Computed values

elementary step CCHCHC* → 2CHC* on the Ir(100) surface; optB88-vdW//rev-vdW-DF2 (remark: not checked against measurements); reaction energy with each species adsorbed separately -0.30 eV
densified SiO2 glass, reaction Si-O + HCl → Si-Cl + H-O of one molecule with one Si-O bond, at one 1.65 Å bond picked for a low transition state, with the attacked Si bonded to 4 O, and the leaving O to 2 Si at an angle of 116° to the bond; r²SCAN+rVV10 (remark: this method missed its lab check on reaction energies; the glass is a bond-switching model); overall reaction energy from the free gas molecule and guest-free glass to the product (negative if downhill) 0.37 eV
reaction ZrCp2Cl* + Al(CH3)3Cl* → Zr(CH3)Cp2Cl* + Al(CH3)2Cl* on Al-terminated D023-ZrAl3(110); RPBE//rev-vdW-DF2 (remark: this method puts whole depositions too far uphill); reaction energy with each species adsorbed separately -0.03 eV
splitting of SiCl2(CH3)2* into co-products SiCl2CH3* and CH3* on the (111) face of copper; r²SCAN+rVV10//rev-vdW-DF2 (remark: not checked against measurements); reaction energy with each species adsorbed separately 0.20 eV
α-Al2O3(0001), hydroxylated, 15.3 bridging OH groups/nm², reaction O-H* + (O)2AlMe* → (O)3Al* + CH4 (later ligand exchange; following O-H* + AlMe3 → O-AlMe2* + CH4 and then O-H* + O-AlMe2* → (O)2AlMe* + CH4; the grafted Al is bonded to two O and one OH of the surface), 1.37 nm² cell; r²SCAN+rVV10 (remark: not checked against measurements); reaction energy to the separated products 0.15 eV; reaction energy including product desorption, at the best site found -0.01 eV; ΔEr to the adsorbed product state, prior to desorption -0.07 eV; ΔE_des of the gaseous product 0.21 eV
reaction TaH(NH2)Cp2* → Ta(NH2)Cp2* + H* on N-terminated ε-TaN(10-11); optB88-vdW//rev-vdW-DF2 (remark: this method puts whole depositions too far uphill; an adsorbate's ring lies on the surface, and has nearly left its metal); reaction energy with each species adsorbed separately -0.67 eV
reaction Al(Me-amd)(CH3)* → Al(CH3)* + Me-amd* on Al/Cu-terminated η2-CuAl(001) (axes b < c < a), Me-amd: N,N'-dimethylacetamidinate; optB88-vdW//rev-vdW-DF2 (remark: this method puts whole depositions too far uphill); reaction energy with each species adsorbed separately 0.51 eV
SiH3CH3* dissociation into SiH2CH3* and H* on Si-terminated CoSi2(111) with 5.4 preadsorbed Co atoms per nm², 1.12 nm² cell; optB88-vdW//rev-vdW-DF2 (remark: not checked against measurements; an adsorbed state may be short-lived; it may split as it lands); reaction energy with each species adsorbed separately -0.46 eV
the reaction Al(dmap)(CH3)* → Al(dmap)* + CH3* on Al/Cu-terminated θ-CuAl2(101), dmap: 1-dimethylamino-2-propoxide; r²SCAN+rVV10//rev-vdW-DF2 (remark: this method puts whole depositions too far uphill); reaction energy with each species adsorbed separately 0.13 eV
fragmentation of cyclo[CH(SiI)CHCHCHCH] into cyclopentadienyl and SiI (all species adsorbed) on the (021) plane of C49-TiSi2 (Si termination, axes ordered a < c < b); rev-vdW-DF2 (remark: not checked against measurements); reaction energy with each species adsorbed separately -0.05 eV
SiH3CH3* dissociation into SiH2CH3* and H* on Si-terminated NiSi2(111) with 9.5 preadsorbed Cl atoms per nm², 1.15 nm² cell; RPBE//rev-vdW-DF2 (remark: not checked against measurements; the surface itself rearranges; the layer rearranges into a higher form than its reference, and a lower one may exist); reaction energy with each species adsorbed separately 1.66 eV
organosilicate glass (SiCOH) with CH3/Si = 1 (Si22C22O33H66 model), reaction Si-CH3 + CH3OH → Si-OCH3 + CH4 of one molecule with one Si-CH3 bond, at one 1.85 Å bond picked for a low product, with the attacked Si bonded to 3 O and 1 C, and the leaving C to 3 H and 1 Si at angles of 111°, 111° and 112° to the bond; PBE0-D3(BJ) on r²SCAN+rVV10 geometries (remark: the same calculation in r2SCAN+rVV10 missed its lab check on reaction energies; the glass is a bond-switching model); final-state energy relative to the free reactant molecule and pristine glass (by-product in the gas phase, negative if exoergic) -1.28 eV
non-crystalline InGaZnO4, reaction Zn-O + CH3OH → Zn-OCH3 + H-O of one molecule with one Zn-O bond, mean over 3 typical bonds; r²SCAN on r²SCAN+rVV10 geometries (remark: the same calculation in r2SCAN+rVV10 missed its lab check on reaction energies; a learned potential made the glass; the search is unsure in glasses with a metal; many such bonds gave no path; at some sites the attacked bond doesn't fully break; at some sites it includes a lasting rearrangement of the glass); overall reaction energy from the free gas molecule and guest-free glass to the product (negative if downhill) 2.75 eV
elementary step Si(CH3)2(N(C(CH3)(NCH3))(CH3))(ads) → Me-amd(ads) + Si(CH3)2(ads) on the Co(0001) surface, Me-amd: N,N'-dimethylacetamidinate; rev-vdW-DF2 (remark: not checked against measurements); reaction energy with each species adsorbed separately 0.05 eV
surface reaction MoOBr_ads → MoBr_ads + O_ads on tetragonal MoSi2(110) terminated by both Mo and Si atoms; rev-vdW-DF2 (remark: this method puts whole depositions too far uphill); reaction energy with each species adsorbed separately 0.79 eV
Si(110) with a single hydrogen atom chemisorbed on each first-layer silicon atom, etch step (*Si)SiF3 + HCl(g) → *SiH + SiClF3(g) (HCl breaking the last Si-Si back bond; once the site has reacted with 2 HF), 1.25 nm² cell; rev-vdW-DF2//r²SCAN+rVV10 (remark: not checked against measurements; may include the relief of strain in an etched pit); ΣE(isolated products) − ΣE(isolated reactants) -1.94 eV; ΔE_rxn from isolated reactants to adsorbed products (before desorption) -2.21 eV; E_des of the gaseous product 0.27 eV
non-crystalline LaAlO3, reaction Al-O + HF → Al-F + H-O of one molecule with one Al-O bond, lowest found in a search over such bonds; rev-vdW-DF2 on r²SCAN+rVV10 geometries (remark: the same calculation in r2SCAN+rVV10 missed its lab check on reaction energies; a learned potential made the glass; the search is unsure in glasses with a metal; the attacked bond doesn't fully break); overall reaction energy from the free gas molecule and guest-free glass to the product (negative if downhill) -1.78 eV
non-crystalline GeSe2, reaction Se-Se + HCl → Se-Cl + H-Se of one molecule with one Se-Se bond, at one 2.44 Å bond picked as typical, with the attacked Se bonded to 1 Ge and 1 Se, and the leaving Se to 1 Ge and 1 Se at an angle of 93° to the bond; PBE0-D3(BJ) on r²SCAN+rVV10 geometries (remark: the same calculation in r2SCAN+rVV10 missed its lab check on reaction energies; a learned potential made the glass); overall reaction energy from the free gas molecule and guest-free glass to the product (negative if downhill) 0.56 eV
reaction Si2H6* → 2 SiH3* on Si-terminated PtSi(011) (axes b < a < c) precovered with 3.8 CH3 per nm², 1.58 nm² cell; RPBE//rev-vdW-DF2 (remark: not checked against measurements); reaction energy with each species adsorbed separately -1.27 eV
Al–CH3CH(CH2)CH3 bond cleavage, Al(CH3CH(CH2)CH3)* → Al* + CH3CH(CH2)CH3*, on Al/Ru-terminated RuAl (110); RPBE//rev-vdW-DF2 (remark: this method puts whole depositions too far uphill); reaction energy with each species adsorbed separately 0.70 eV
GaN(0001) with 75 % F coverage relative to top-layer Ga, ligand transfer F* + SiCl2(CH3)2 → Cl* + SiFCl(CH3)2, which hands Cl to a top Ga atom (originally bonded to 3 N and 3 F), 1.40 nm² cell; r²SCAN+rVV10 (remark: not checked against measurements; the polar slab has an unscreened field); energy of reaction from isolated reactants to desorbed products, with the surface in its most stable structure found -0.92 eV
otherwise clean Si(001)-2×1, with its top layer of Ge, reaction SbH* → Sb* + H* (decomposition of an adsorbed fragment; the group's H moves to a surface Ge atom that is bonded to its site) bridging neighbouring atoms of two dimers in one row (Ge and Ge), 2.36 nm² cell; HSE06-D3(BJ)//r²SCAN+rVV10 (remark: not checked against measurements); reaction energy (to the product, at the best site found) -0.89 eV
reaction Co(tmeda)Cl* + AlH3Cl* → CoH(tmeda)Cl* + AlH2Cl* on Al/Co-terminated CoAl(110), tmeda: tetramethylethylenediamine; optB88-vdW//rev-vdW-DF2 (remark: this method puts whole depositions too far uphill; the program warned about an electronic state); reaction energy with each species adsorbed separately -0.73 eV
porous organosilicate glass (SiCOH) with two methyl groups to three Si (modelled as Si27C18O45H54), reaction Si-CH3 + H2S → Si-SH + CH4 of one molecule with one Si-CH3 bond, mean over 3 typical bonds; PBE0-D3(BJ) on r²SCAN+rVV10 geometries (remark: the same calculation in r2SCAN+rVV10 missed its lab check on reaction energies; the glass is a bond-switching model); final-state energy relative to the free reactant molecule and pristine glass (by-product in the gas phase, negative if exoergic) -0.64 eV